Calculated properties

Crystal  Case  Method  Remark  Reacting Ru-C distance at the transition state (shorter of two) [Å]  Reacting Ru-C distance at the transition state (longer of two) [Å]  Reacting Ru-Ru distance at the transition state [Å]
bare Ru(0001)  reaction Ru(tmm)(CO)3 → Ru(tmm)(CO)2* + CO* (Ru(tmm)(CO)3 = tricarbonyl(trimethylenemethane)ruthenium) at a full inhibitor layer of ethanol (bound by EtOH → C2H5O* + ½ H2; 5.7 per nm²), less one molecule per cell,, 1.57 nm² cell  r2SCAN+rVV10  the inhibitors move aside, over an unknown barrier  2.01  2.61  2.73